Simulation summary

According to RPBE//r2SCAN+rVV10, the removal of one surface atom as Cu(g) on F-covered Cu(110) at a coverage of 11.2 F atoms/nm², starting from the clean surface (surface area of 0.72 nm² per cell) (remark: not checked against measurements; a rebuilt layer, which a real surface needn't reach; an upper bound) has an E_rem, lowest value among the sites found, any ligands sourced from the surface of 3.09 eV.

According to HSE06//r2SCAN+rVV10, the removal of one surface atom as GeF4(g) on Si0.5Ge0.5(100)-(2×1), one H per dimer atom, with 3.3 HF nm⁻² adsorbed (surface area of 1.23 nm² per cell) (remark: not checked against measurements; a rebuilt layer, which a real surface needn't reach; an upper bound; one random arrangement of the alloy) has an E_rem, lowest value among the sites found, any ligands sourced from the surface of 5.85 eV.

According to r2SCAN+rVV10, the removal of one surface atom as SiH2(g) on H/Si(100), coverage 1.7 H nm⁻², adsorbed on the clean p(2×2) buckled-dimer reconstruction (surface area of 1.18 nm² per cell) (remark: not checked against measurements; an upper bound) has an E_rem, lowest value among the sites found, any ligands sourced from the surface of 6.50 eV.

At the RPBE//r2SCAN+rVV10 level, the removal of one surface atom as HfBr4(g) on bromine-modified amorphous HfO2 (bare starting surface, 2.5 substitutions/nm², each replacing one O with 2 Br) (surface area of 1.20 nm² per cell) (remark: not checked against measurements; a rebuilt layer, which a real surface needn't reach; an upper bound; one patch of a glass that a learned potential made) shows an E_rem, lowest value among the sites found, any ligands sourced from the surface of 2.60 eV.

According to rev-vdW-DF2//r2SCAN+rVV10, the removal of one surface atom as H2O(g) on hydroxylated α-Al2O3(0001) with 15.3 × 10¹⁴ bridging OH cm⁻² and 4.4 × 10¹⁴ adsorbed HCl cm⁻² (surface area of 1.37 nm² per cell) (remark: not checked against measurements; an upper bound) has an E_rem, lowest value among the sites found, any ligands sourced from the surface of 1.26 eV.

At the HSE06//r2SCAN+rVV10 level, the removal of one surface atom as GeBr4(g) on Br/Ge(100), coverage 6.3 Br nm⁻², adsorbed on the clean p(2×2) buckled-dimer reconstruction (surface area of 1.28 nm² per cell) (remark: not checked against measurements; an upper bound) shows an E_rem, lowest value among the sites found, any ligands sourced from the surface of 4.33 eV.

According to r2SCAN+rVV10, the removal of one surface atom as H2O(g) on otherwise clean, siloxane-terminated (0001) surface of α-quartz SiO2 at an adsorbed HF coverage of 7.0 nm⁻² (surface area of 1.44 nm² per cell) (remark: not checked against measurements; a rebuilt layer, which a real surface needn't reach; an upper bound) has an E_rem, lowest value among the sites found, any ligands sourced from the surface of 0.25 eV.